DFT results

Compound; Case; Method; Remark; Energy change on adsorption of the intact molecule (negative if bound) [eV]
amorphous TiO2 with 4.1 OH/nm²; "H2 adsorbed on a full inhibitor layer of butanethiol (bound by BuSH + OH* → C4H9S* + H2O; 2.7 per nm²), simulation cell cross-section 1.46 nm²"; optB88-vdW//r²SCAN+rVV10; "r2SCAN+rVV10 missed its lab check on layers' densities and losses; one patch of a glass that a learned potential made"; -0.16
amorphous HfO2 with 6.7 OH per nm²; MoF6 adsorbed, 1.19 nm² cell; ωB97M-V//r²SCAN+rVV10; "not checked against measurements; includes a rearrangement of the surface; one patch of a glass that a learned potential made"; -2.67
amorphous SiO2 with 4.1 OH/nm²; "(2,4-dimethylpentadienyl)(ethylcyclopentadienyl)ruthenium adsorbed on a full inhibitor layer of acetic acid (bound by AcOH + OH* → C2H3O2* + H2O; 3.4 per nm²), simulation cell cross-section 1.45 nm²"; r²SCAN+rVV10; "not checked against measurements; crowded by its periodic images; one patch of a glass that a learned potential made; the slab has a lower form"; -0.74
bare copper(111); p-toluidine adsorbed, simulation cell cross-section 0.88 nm²; RPBE//r²SCAN+rVV10; not checked against measurements; 0.55
clean TiN(100); "tetrakis(dimethylamido)molybdenum adsorbed on a full inhibitor layer of aniline (bound by aniline → C6H6N* + ½ H2; 4.5 per nm²), less one molecule per cell,, simulation cell cross-section 1.78 nm²"; optB88-vdW//r²SCAN+rVV10; not checked against measurements; -1.07
amorphous Al2O3 with 7.2 OH/nm²; "MoCl5 adsorbed on a full inhibitor layer of methanesulfonic acid (bound by MeSO3H + OH* → CH3SO3* + H2O; 3.6 per nm²), less one molecule per cell,, simulation cell cross-section 1.11 nm²"; optB88-vdW//r²SCAN+rVV10; "not checked against measurements; includes a rearrangement of the surface; one patch of a glass that a learned potential made; the adsorbed precursor has a lower state, perhaps behind a barrier; the slab has a lower form"; -1.20
bare tungsten(110); "H2 adsorbed on a full inhibitor layer of hexafluoroacetylacetone (enol) (bound by Hhfac → C5HO2F6* + ½ H2; 2.0 per nm²), simulation cell cross-section 1.48 nm²"; rev-vdW-DF2//r²SCAN+rVV10; "r2SCAN+rVV10 missed its lab check on layers' densities and losses; the adsorbed molecule has a nearly broken bond"; -0.50
bare molybdenum(110); "MoCl5 adsorbed on a full inhibitor layer of acetone (bound by acetone → C3H5O* + ½ H2; 4.6 per nm²), simulation cell cross-section 1.54 nm²"; rev-vdW-DF2//r²SCAN+rVV10; "not checked against measurements; the adsorbed precursor is ionized, so this holds only at about one per cell"; -1.45
bare ruthenium(0001); "tetrakis(tert-butoxo)hafnium adsorbed on a full inhibitor layer of trimethoxy(propyl)silane (bound by Si(nPr)(OMe)3 → SiC6H15O3* + ½ H2; 1.9 per nm²), less one molecule per cell,, simulation cell cross-section 1.57 nm²"; rev-vdW-DF2//r²SCAN+rVV10; not checked against measurements; -1.01
bare platinum(111); Mo(CO)6 adsorbed, simulation cell cross-section 1.07 nm²; optB88-vdW//r²SCAN+rVV10; "not checked against measurements; a lower, reacted state exists; its electronic state is in doubt"; -2.15
hydroxylated monoclinic ZrO2(-111), with 4.5 bridging OH per nm²; "tetrakis(dimethylamido)hafnium adsorbed on a full inhibitor layer of (dimethylamino)trimethylsilane (bound by SiMe3(NMe2) + H* → SiC3H9* + C2H7N; 3.0 per nm²), less one molecule per cell,, 1.33 nm² cell"; rev-vdW-DF2//r²SCAN+rVV10; "not checked against measurements; includes a rearrangement of the surface"; -0.46
a-Si3N4 with 4.3 F/nm² and 4.3 NH/nm²; (cyclopentadienyl)tris(dimethylamido)hafnium adsorbed, simulation cell cross-section 1.16 nm²; ωB97M-V//r²SCAN+rVV10; "not checked against measurements; one patch of a glass that a learned potential made; the adsorbed molecule has a nearly broken bond; the slab has a lower form"; -1.33